Calculated properties

## β-silicon nitride, Ag atom occupying a Si lattice site (Ag_{Si}), net spin 4 μB at charge +1 and 3 μB at charge 0
HISS results
remark: the spin is unsure; such values missed their lab check
relaxation energy (charge +1, from the geometry of charge 0): 0.67 eV
Huang Rhys factor (charge +1, from the geometry of charge 0): 12
effective phonon energy (charge +1, along the +1/0 configuration coordinate): 43 meV
relaxation energy (charge 0, from the geometry of charge +1): 0.72 eV
Huang Rhys factor (charge 0, from the geometry of charge +1): 13
effective phonon energy (charge 0, along the +1/0 configuration coordinate): 47 meV

## α-cristobalite SiO2(101) with 4.9 single silanols per nm², O atom (in H3OSi; bonded to H and Si; accepting an H bond from O, donating an H bond to O) of the adsorbed product of the step O-SiH2I* + H2O → O-SiH2(OH)* + HI (earlier: SiH2I2 binds at O-H and loses I as HI), coverage 0.61 per nm²
HSE06 ΔSCF on r2SCAN+rVV10 geometries results
remark: its lab check passed, but had no case like this; the product may have lower forms
core-level O 1s binding energy (from the vacuum level of the adsorbate-free surface, calibrated to one measured line): 538.39 eV
core-level O 1s binding-energy shift (relative to the substrate's own line): 0.44 eV

## molybdenum phosphide (MoP) (P-6m2), freestanding 1.12-nm-thick (10-10)-oriented thin film, 8 atomic layers, unlike faces with the top one P-terminated, with 9.7 Cl atoms/nm² adsorbed in an ordered layer on the top face, 300 K, current along [0001], by projection on atomic spheres
r²SCAN results
remark: the adsorbed atoms are so close that they probably repel and overlap
share of the ballistic conductance (on the adsorbed Cl): 1.4 %
share of the ballistic conductance (layer 1 from the top, P): 1.5 %
share of the ballistic conductance (layer 2 from the top, Mo): 32.4 %
share of the ballistic conductance (layer 3 from the top, P): 2.1 %
share of the ballistic conductance (layer 4 from the top, Mo): 18.5 %
share of the ballistic conductance (layer 5 from the top, P): 1.1 %

## gaseous TeO2(OH), name: hydroxodioxotellurium
ωB97M-V//ωB97X-D3(BJ) results
change in the cation's energy on relaxing from the neutral's geometry (the cation is rearranged): -1.35 eV
change in the anion's energy on relaxing from the neutral's geometry: -0.41 eV

## amorphous InZnO_x (In/Zn = 1/3), O atom (bonded to 2 In and 2 Zn at 2.04 to 2.16 Å), defect-free, quenched sample 3
HSE06 on r2SCAN geometries results
remark: such values missed their lab check; a learned potential made the glass
quadrupole coupling C_Q of ¹⁷O: 2.37 MHz

## aqueous cleavage of the Si-C bond of SiF-CH2 at a corner of the cage Si4(CH2)6, whose other corners bear H (a cluster model of SiC) by acid hydrolysis with H3O⁺, 3 further explicit waters, etchant at 1 mol/L, direct path with no adduct
ωB97M-V/C-PCM//B3LYP-D4 results
remark: this method missed its lab check; the change with temperature is unreliable; probably too high, as the hydronium must stay beside the bond
log10 of the Eyring rate per bond in s⁻¹ (80 °C, 1 mol/L of etchant): -14.6
log10 of the Eyring rate per bond in s⁻¹ (160 °C, 1 mol/L of etchant): -10.8

## defect complex V_O + 2 H near the heterointerface of an amorphous HfO2 film on amorphous InGaZnO4, 0.0 Å into the amorphous HfO2 from interface 1
r²SCAN results
remark: one site in one model; includes a wider rearrangement of the stack; a lower structure may be missing; the passivant doesn't stay bonded at the defect; its depth differs with its charge; not checked against measurements
binding energy (positive if bound) relative to 2 separate atoms of interstitial H 5.6 Å into the amorphous HfO2 (Fermi level at the VBM of amorphous InGaZnO4): -0.15 eV
binding energy (positive if bound) relative to 2 separate atoms of interstitial H 5.6 Å into the amorphous HfO2 (Fermi level at mid-gap of amorphous InGaZnO4): -0.15 eV
binding energy (positive if bound) relative to 2 separate atoms of interstitial H 5.6 Å into the amorphous HfO2 (Fermi level at the CBM of amorphous InGaZnO4): -0.15 eV

## the gas-phase insertion BBr3 + SiCl2 → BBr2SiBrCl2
r2SCAN-D4//ωB97X-D3(BJ) results
reaction enthalpy at 298 K: -168.4 kJ/mol